According to r²SCAN, defect complex of N_O and H near the interface of amorphous HfO2 on amorphous In3GaZn2O8 (2.6 Å from interface 1 on the amorphous In3GaZn2O8 side) (remark: one site in one model; includes a wider rearrangement of the stack; its depth differs with its charge; the passivant doesn't stay bonded at the defect; a nearby site is lower; a lower state of another sort isn't counted; not checked against measurements) has a binding energy (positive if bound) relative to interstitial H 6.3 Å into the amorphous In3GaZn2O8, Fermi level at the VBM of amorphous In3GaZn2O8 of -0.62 eV and a H dissociation energy to interstitial H 6.3 Å into a-In3GaZn2O8, EF at mid-gap of a-In3GaZn2O8 of -0.21 eV.